Calculated properties

stishovite (silicon(IV) oxide), B replacing Si (B_Si), 1-in-8 replacement / DFT (LDA) (remark: doubtful: it includes the strain energy of another functional's geometry) / substitution energy: 5.40 eV
dinickel boride (space group #140), Cu replacing Ni (Cu_Ni), 1-in-16 replacement / DFT-PBEsol (remark: doubtful: it includes the strain energy of another functional's geometry) / substitution energy: 0.59 eV